Calculated properties

r2SCAN+D4 run on monoclinic S (13-1) surface (space group #15) finished: surface energy σ = 0.11 J/m^2
r²SCAN run on SrO2 (space group C2), (001) surface (remark: may be polar) finished: surface energy σ = 0.32 J/m^2
r²SCAN run on orthorhombic Ti2P (110) surface (space group #58) finished: surface energy σ = 2.21 J/m^2
r²SCAN run on Pb2ScOsO6 (space group C2/m), (11-2) surface finished: surface energy σ = 1.07 J/m^2